DFT results

With AM05, we obtain for rubidium fluoride (RbF2) [I4/mmm, #139] (+1% uniaxial strain parallel to [100]) a near-Fermi-level density of states (DOS, window half-width ≈ 0.2 eV) of 1.450 states/eV per atom, a mean magnitude of the group velocity on the Fermi surface of 1.118 10⁵ m/s, a ΔE vs. the undeformed cell of 0.104 meV per atom and a uniaxial stress (+ tensile, − compressive) of 0.347 GPa.